1. Sc3B5N8 (P3m1): PBE+D3(BJ) volume 10.0 Å³ per atom